When ScPb₂TaO₆ (Pmm2) (+2% strain along the [001] axis, no transverse cell relaxation) is calculated with DFT (PBEsol), the calculated band gap is 2.4 eV.